First-principles data

| Formula | Symmetry | System | Method | Remark | Result |
|---|---|---|---|---|---|
| rearranged form of fluorinated monoclinic HfO2(-111), with F, then modified (O replaced by 2 F: 4.6 per nm²) | - | recoil ejection of HfF4 from the surface, kick along the outward normal to the group HfF4 as a whole with ligands that it shared with its neighbours, which has 2 Hf-F and 2 F-Hf bonds to the surface and whose Hf lies 1.26 Å below the highest atom, 1.31 nm² cell at 0 K | r2SCAN meta-GGA | - | mean d_Hf-F to the surface prior to the kick 2.14 Å; mean d_F-Hf to the surface prior to the kick 2.12 Å; mean internal Hf-F bond length of the group before the kick 1.96 Å; net Bader charge on the group before the kick 0.04 e; net atomic charge from Bader analysis of the Hf atom about to be kicked 2.77 e; avg. Bader charge (bonded F neighbors, pre-kick) -0.73 e |
| ordered Si0.5Ge0.5 | #216 | knocked-on silicon atom, [-1 0.15 0.55] recoil in a 144-atom cell at 0 K, 4-fold Ge coordination, launched 46° from the vector to a bonded neighbour, initial line of flight passing 1.1 Å from the Ge atom 4.5 Å ahead | r2SCAN molecular dynamics | - | maximum PKA displacement at a recoil energy of 51.4 eV 3.56 Å; maximum PKA displacement at a recoil energy of 56.3 eV 3.61 Å; maximum PKA displacement at a recoil energy of 61.6 eV 3.66 Å |
| a perfect crystal of C11b MoSi2 | - | pulled normal to (103) at 0 K with the lateral lattice held and no shear, in its smallest cell, which allows no slip | GGA-PBEsol | not checked against measurements | σ_ideal (peak normal tensile stress) 41.2 GPa |
| rutile germanium oxide | - | substitutional platinum impurity at the germanium site, overall spin moment 1 μB when the defect charge is +1, 0 μB when it is 0 | HISS | such values missed their lab check | vertical optical emission energy, conduction band to defect, charge +1 before capture 3.47 eV; vertical hole photoionization energy of the defect in charge state +1 1.57 eV |
| VN | P-6m2 | Nb migration by the vacancy mechanism, on V's site, paired with a vacancy of V | r2SCAN meta-GGA | not checked against measurements | impurity–vacancy binding energy (positive if attractive) 0.65 eV |
| the reaction Ni(dmap)2* → Ni(dmap)* + dmap* on Al/Ni-terminated NiAl(110) precovered with 1.2 dmap per nm² | - | 1.64 nm² cell, dmap: 1-dimethylamino-2-propoxide | harmonic transition-state theory on r2SCAN+rVV10//rev-vdW-DF2 | the same calculation in rev-vdW-DF2 missed its lab check on clean surfaces' barriers; the layer has a lower arrangement that the search missed; the search may have missed a lower arrangement of the layer; may be too fast, as any rise to the separated fragments isn't counted; DFT didn't follow the whole path | log10(k1/s⁻¹), forward step, T = 200 °C 12.6; log10(k1/s⁻¹), forward step, T = 300 °C 12.7; log10(k1/s⁻¹), forward step, T = 400 °C 12.9 |
| surface-hydroxylated m-ZrO2(001) (7.5 OH_br/nm²) | - | Ti atom (in C9H21O3Ti; bonded to 3 O, and to 3 O of the surface) of the adsorbed product of the step O-H* + Ti(OiPr)4 → O-Ti(OiPr)3* + iPrOH, areal coverage of 0.93 per square nanometer | PBEsol ΔSCF on r2SCAN+rVV10 geometries | not checked against measurements; the product may have lower forms; less sure for a transition metal in a compound | core-level Ti 2p3/2 binding-energy shift (relative to Ti bonded to 4 O in gaseous Ti(OiPr)4) 0.12 eV |
| ordered In0.25Al0.75As | #215 | ruthenium interstitial defect, chemically ordered alloy | HSE06 hybrid DFT | - | shortest Ru–Al bond length, q = +2 2.59 Å; shortest Ru–Al bond length, q = +1 2.55 Å; shortest Ru–Al bond length, q = 0 2.51 Å; shortest Ru–Al bond length, q = -2 2.44 Å |
| free-standing single-layer hexagonal BN | - | one impact of a neutral 25 eV Ne atom, θ = 0°, impact parameters 0.71 Å to the topmost B and 0.73 Å to the topmost N, T = 0 K, depth z positive into the slab from the highest host atom, z < 0 above it | r2SCAN molecular dynamics | one trajectory, not a mean | depth coordinate of the projectile at time 0.8 fs -2.92 Å; depth coordinate of the projectile at time 5 fs -2.27 Å; depth coordinate of the projectile at time 9.3 fs -1.63 Å; depth coordinate of the projectile at time 14.7 fs -0.98 Å; depth coordinate of the projectile at time 35.5 fs -1.01 Å; depth coordinate of the projectile at time 52.9 fs -1.62 Å |
| germanium (100)-(2×1) surface with one SH group and one hydrogen atom per dimer and the groups lined up on one side of the row | - | band of the S-H stretch of SH bonded to Ge and Hf (one mode per cell) at the reacting site after the step S-H* + HfCl4 → S-HfCl3* + HCl, in-plane cell area of 1.3 nm² | r2SCAN+rVV10 | the product may have lower forms | average length of the bonds undergoing the stretching vibration 1.346 Å; Cartesian force constant of the bonded pair projected onto the bond axis 24.5 eV/Å² |
| gas-phase formation of Ta(CH3CH2O)Cl4 and HCl from TaCl5 and CH3CH2OH by protonolysis | - | - | transition-state theory with Eckart tunneling on PW6B95-D3(BJ)//ωB97X-D3(BJ) | the same calculation in ωB97M-V missed its lab check on rates; overstated, as the saddle lies below the reactants | log10 rate constant (cm3 molecule-1 s-1, 100 °C, high-P limit) -13.5; log10 rate constant (cm3 molecule-1 s-1, 200 °C, high-P limit) -13.8; log10 rate constant (cm3 molecule-1 s-1, 300 °C, high-P limit) -13.9; log10 rate constant (cm3 molecule-1 s-1, 400 °C, high-P limit) -13.9 |
| In-Ga-Zn oxide (amorphous, 3:1:2 metal atomic ratio) | - | O atom (neighbours Ga at 1.86 Å (which has 4 O), Zn at 1.86 Å (4 O), In at 2.18 Å (6 O)), defect-free quenched configuration #6, spectral broadening 1 eV, measured ZnO peak used as the energy calibration standard | r2SCAN with half a core hole | not checked against measurements; a learned potential made the glass | absolute height of the 1st of 4 peaks in the oxygen K-edge absorption spectrum 1.22 Mb; O K-edge XAS peak cross-section (peak 2 of 4) 0.94 Mb; O K-edge NEXAFS cross section at the 3rd of 4 maxima 0.72 Mb; peak absorption cross section σ_peak at the oxygen K edge (4th peak out of 4) 0.43 Mb |
| O vacancy near the interface of SiO2 on the polar faces of GaN | - | 6.1 Å into the amorphous SiO2 from interface 1, the Ga face, (0001), of GaN against SiO2, total charge 0, reaction: Si-Si + HF → Si-F + H-Si | r2SCAN + harmonic transition-state theory | one path at one site in one model; may include a change elsewhere in the stack; only H's modes are counted; no tunnelling; not checked against measurements | H/D KIE for the forward step at 125 °C 4.3; H/D KIE for the forward step at 400 °C 2.5; reverse H/D kinetic isotope effect at 125 °C 2.7; reverse H/D kinetic isotope effect at 400 °C 1.9 |
| glassy Y2O3 | - | one Ar atom, energetically preferred site in one glass model, centered 1.84 Å from the nearest atom of the unperturbed network, closest approach Ar–O at 2.61 Å | r2SCAN on r2SCAN+rVV10 geometries | not checked against measurements; a learned potential made the glass; bonds of the glass change | solution energy (relative to the free gas, negative if bound) 1.37 eV |
| TaN(001)/a-Al2O3/TaN(001) (+4.8 O/nm²) | - | O atom (bonded to 3 Al at 1.79 to 1.97 Å; 2.6 Å from the defect's centre; 3.8 Å into the amorphous Al2O3 from the electrode's outer plane) at F on O's site (2.1 Å into the amorphous Al2O3 from the electrode's outer plane) in a stack | PBEsol ΔSCF on r2SCAN geometries | atoms' shifts narrowly missed their lab check; one small model of the interface; the stack has a lower, rebuilt form; the oxide's binding energies are probably too high | O 1s BE (vs. EF, calibrated to one measured line) 532.04 eV |
| bare Cu(111) | - | band of the bend of CH bonded to two C and Ru (mixed with the C-C stretch of CH bonded to two C and Ru; the 4th highest in wavenumber of 6 such; 2 modes per cell) at the reacting site after the step RuCp2 → Ru(C5H5)* + C5H5*, 0.9 nm² cell | GGA-PBEsol | such values missed their lab check in r2SCAN+rVV10; the product may have lower forms | intensity-weighted mean harmonic frequency 977 cm⁻¹ |
| (101) face of α-cristobalite SiO2 carrying 4.9 NH2 per nm² | - | etch step (*O)SiF3 + HF(g) + HF(g) → *OH + HF(g) + SiF4(g) (HF breaking the last Si-O back bond, with a second HF as the proton's relay; once the site has reacted with 2 HF), simulation cell of 1.63 nm² | rev-vdW-DF2//r2SCAN+rVV10 | not checked against measurements; a proton is already shared or passed in the adsorbed state; other bonds change too; the surface is metastable, as it has a lower form | coadsorption energy E_coads of both reactant molecules (negative = bound) -1.57 eV |
| the reaction SiH3SiH2* → SiH3* + SiH2* on Si-terminated Mo3Si(110) precovered with 4.4 Cl per nm² | - | 1.35 nm² cell | RPBE//rev-vdW-DF2 | not checked against measurements; the layer rearranges into a higher form than its reference, and a lower one may exist; an adsorbate has partly split; an adsorbed state may be short-lived | reaction energy with each species adsorbed separately -0.44 eV |
| In-Ga-Zn oxide (amorphous, 1:3:2 metal atomic ratio) | - | O atom (neighbours Ga at 1.90 Å (which has 4 O), Zn at 2.10 Å (4 O), In at 2.22 Å (5 O), In at 2.26 Å (6 O); 2.76 Å from the defect) at an O vacancy (charge +2; the missing O was bonded to 2 In, 1 Ga and 1 Zn; nearest metals Zn at 2.2 Å, In at 2.3 Å, In at 2.3 Å, Ga at 2.9 Å and Ga at 3.2 Å) | HSE06 ΔSCF on r2SCAN geometries | not checked against measurements; a learned potential made the glass; without the cell's charged background, about 0.2 eV higher per unit of positive charge | O 1s binding energy relative to the average for oxygen in the defect-free film 0.10 eV |
| elementary step CH2CCH* + * → CHCCH* + H* on Ir(100) | - | - | optB88-vdW//rev-vdW-DF2 | the same calculation in rev-vdW-DF2 missed its lab check | ETS − EIS, with the adsorbed reactant as initial state 1.32 eV |
| gas-phase protonolysis of CpRh(butadiene) by CH3OH, giving Rh(CH2CHCHCH2)(CH3O) and CpH | - | - | PBE0-D3(BJ)//ωB97X-D3(BJ) | the same calculation in ωB97M-V missed its lab check on transition metals' reaction enthalpies | H(products) − H(reactants) at 298 K 176.8 kJ/mol |
| commensurately grown Si0.5Ge0.5 on the (001) surface of silicon | - | Ge atom (bonded to 3 Si at 2.42 to 2.49 Å; 2.0 Å from the defect's centre; 0.8 Å into the Si0.5Ge0.5 from the interface) at a Si vacancy (charge -1; spin moment 1 μB; 2.1 Å into the Si0.5Ge0.5 from the interface) in a stack | r2SCAN ΔSCF on HSE06 geometries | atoms' shifts narrowly missed their lab check; one small model of the interface; the mean of any spin-split line | shift in the germanium 2p core-electron binding energy from its mean inside the pristine Si0.5Ge0.5 -0.90 eV |
| additional O atom in a-NbN | - | arithmetic mean over the sampled cells, lowest-energy position | r2SCAN meta-GGA | a most stable site has a host atom moved to another place, and a lower one may have been missed; a learned potential made the glass | d_min(O–host) 2.11 Å; coordination number of O 4.3 |
| an O vacancy holding one H in amorphous In-Sb oxide (In:Sb = 5:1) | - | mean over sites | DD-PBE0 | a learned potential made the glass; not checked against measurements; in r2SCAN it would probably ionise first at some sites | minimum barrier for a single hop converting M–H to hydroxyl, q = +1 0.92 eV; minimum single-hop migration barrier of H among metal sites, q = +1 1.75 eV |